Simulation summary

| crystal | symmetry | system | theory | work function φ [eV] |
|---|---|---|---|---|
| WMo₅Al₂ | P4̄m2, No. 115 | (001) surface, top layer Mo, then Mo₂Al | r2SCAN | 4.12 |